Task: estimate the DFT (r2SCAN) result for RhAcSi<sub>3</sub> (space group No. 63).
Answer: volume 19.0 Å³ per atom

Task: estimate the DFT (r2SCAN) result for BiRu<sub>2</sub>Fe (space group No. 225).
Answer: volume 15.8 Å³ per atom

Task: estimate the DFT (r2SCAN) result for ZrHf<sub>2</sub>YN<sub>4</sub> (space group No. 11).
Answer: volume 12.4 Å³ per atom

Q: What does r2SCAN+rVV10 give for MnNiF<sub>8</sub> (space group No. 59)?
A: The volume is 10.8 Å³ per atom.